Calculated properties

Q: What does TASK give for O-vacancy defect near the interface between GeO$_{2}$ and Ge(111) (2.3 Å into the amorphous GeO2 from interface 1, at a site bonded to 2 Ge) (remark: one site in one model; one charge is only metastable; the carrier is trapped on other atoms nearby; the same calculation in HSE06 missed its lab check)?
A: The transition level above valence band of Ge (0/-2) is 1.19 eV.